rSCAN run on IrWO5 (Amm2), +1.6% biaxial strain in the (001) plane, other dimensions held finished: N(E) within ~0.2 eV of EF = 0.262 states/eV per atom, elastic strain energy = 12.53 meV/atom, direction-averaged in-plane stress σip (positive for tension) = 9.535 GPa
WC run on YH, sheet finished: N(E) within ~0.2 eV of EF = 0.938 states/eV per atom
SCAN run on dhcp iron (remark: doubtful) finished: N(E) within ~0.2 eV of EF = 1.608 states/eV per atom, avg. Fermi velocity vF = 2.674 10⁵ m/s
WC run on α-manganese telluride, biaxial ε∥ = +1.6%, (0001) plane finished: N(E) within ~0.2 eV of EF = 0.153 states/eV per atom, avg. Fermi velocity vF = 2.558 10⁵ m/s, largest local magnetic moment (spin contribution) = 4.097 μ_B; vs expt.: unstrained MnTe (NiAs type, P63/mmc): ordered moment = 5 μB (for Mn)
DFT (PBEsol) run on FeCdSb2S2 (Pm) finished: N(E) within ~0.2 eV of EF = 0.619 states/eV per atom
DFT (PBEsol) run on CaPd2As2 (I4/mmm) finished: N(E) within ~0.2 eV of EF = 0.385 states/eV per atom
DFT (PBEsol) run on PtNi2 (Immm), -1% uniaxial strain along [100] finished: N(E) within ~0.2 eV of EF = 1.496 states/eV per atom, avg. Fermi velocity vF = 2.727 10⁵ m/s, near-EF spin polarization = -68.19 %, largest local magnetic moment (spin contribution) = 0.709 μ_B, elastic strain energy = 1.239 meV/atom, uniaxial tensile stress (negative in compression) = -3.178 GPa
DFT (r2SCAN) run on Hg3Ga (P63/mmc) finished: N(E) within ~0.2 eV of EF = 0.338 states/eV per atom
DFT (PBE) run on ordered Ti0.5Zr0.5N (P-6m2) finished: N(E) within ~0.2 eV of EF = 0.599 states/eV per atom, avg. Fermi velocity vF = 2.841 10⁵ m/s, near-EF spin polarization = 24.24 %, largest local magnetic moment (spin contribution) = 0.343 μ_B
DFT (PBEsol) run on Ga2NNi2 (P4/mmm) finished: N(E) within ~0.2 eV of EF = 0.549 states/eV per atom
RPBE run on L12 Au3Li (remark: doubtful) finished: N(E) within ~0.2 eV of EF = 0.337 states/eV per atom, avg. Fermi velocity vF = 7.920 10⁵ m/s
DFT (PBE) run on Al3Pd3Sc2 (P-4m2), biaxial ε∥ = +2.25%, (001) plane finished: N(E) within ~0.2 eV of EF = 0.782 states/eV per atom
DFT (PBEsol) run on Fe2P-type Pt2Ge (P-62m), +1.5% uniaxial strain along [1-100] finished: N(E) within ~0.2 eV of EF = 0.219 states/eV per atom
DFT (PBEsol) run on Cr2AlAs (P21), +1.5% biaxial strain in the (100) plane finished: N(E) within ~0.2 eV of EF = 0.874 states/eV per atom, near-EF spin polarization = 15.17 %, largest local magnetic moment (spin contribution) = 1.391 μ_B, elastic strain energy = 4.812 meV/atom, direction-averaged in-plane stress σip (positive for tension) = 4.000 GPa
vdW-DF-cx run on Se5TaV (I4mm), P = 2 GPa finished: N(E) within ~0.2 eV of EF = 0.641 states/eV per atom
WC run on N2SnTi (R-3m), P = 15 GPa (remark: doubtful) finished: N(E) within ~0.2 eV of EF = 0.171 states/eV per atom
PBE+D3(BJ) run on Mn4SeTe3 (P4mm), on the lattice of Fe4SeTe3 finished: N(E) within ~0.2 eV of EF = 0.756 states/eV per atom, near-EF spin polarization = 58.97 %, largest local magnetic moment (spin contribution) = 1.615 μ_B
PW91 run on CoCu3Ni2Sn2 (Pm), +3% strain along [100], no Poisson relaxation finished: N(E) within ~0.2 eV of EF = 0.619 states/eV per atom
DFT (PBEsol) run on sodium auride (Fd-3m), in the NaIn lattice finished: N(E) within ~0.2 eV of EF = 0.345 states/eV per atom
LDA+SOC run on rock-salt scandium nitride finished: N(E) within ~0.2 eV of EF = 0.032 states/eV per atom
DFT (PBE) run on potassium hexachlorotungstate(IV) (Fm-3m), +1% equibiaxial strain in (001), other strain components zero finished: N(E) within ~0.2 eV of EF = 1.268 states/eV per atom, elastic strain energy = 0.319 meV/atom, direction-averaged in-plane stress σip (positive for tension) = 0.267 GPa
DFT (PBEsol) run on NbO6Pb2Zr (Fm-3m), biaxial ε∥ = +2.4%, (001) plane finished: N(E) within ~0.2 eV of EF = 0.388 states/eV per atom, elastic strain energy = 16.28 meV/atom, direction-averaged in-plane stress σip (positive for tension) = 7.865 GPa
DFT (PBE) run on ordered Hf0.25Zr0.75N (Cmmm), biaxial ε∥ = +1.6%, (010) plane finished: N(E) within ~0.2 eV of EF = 0.350 states/eV per atom, elastic strain energy = 10.88 meV/atom, direction-averaged in-plane stress σip (positive for tension) = 8.802 GPa
rSCAN run on fcc antimony (Fm-3m) finished: N(E) within ~0.2 eV of EF = 0.690 states/eV per atom, avg. Fermi velocity vF = 14.04 10⁵ m/s